DFT results

Formula	Space group	Case	Functional	Remark	Highest zone-center phonon frequency [cm⁻¹]
rock-salt YS	Fm-3m	+2% uniaxial strain along [110], other dimensions held	PET-OMat-S (machine-learned potential)	without LO-TO splitting	282